Computed values

At the r2SCAN+U level, Rb₂NaCeBr₆ (space group P2₁/c, #14) shows an electron DOS effective mass of 23 m0, an effective density of states in the conduction band at 300 K of 2.8e+21 cm⁻³, an E(next same-spin CB) − E(lowest CB) of 0.00 eV, a separation between E_c↑ and E_c↓ of 0.87 eV, a hole density-of-states effective mass of 22 m0 and a valence band effective density of states N_v at 300 K of 2.7e+21 cm⁻³.
At the r2SCAN+rVV10 level, Na3LaNp2Te6 (space group C2/m) shows an electron DOS effective mass of 0.79 m0, an effective density of states in the conduction band at 300 K of 1.8e+19 cm⁻³, an E(next same-spin CB) − E(lowest CB) of 0.19 eV, a separation between E_c↑ and E_c↓ of 0.33 eV, an effective mass (holes) of 0.83 m0 and a hole density-of-states effective mass of 0.54 m0.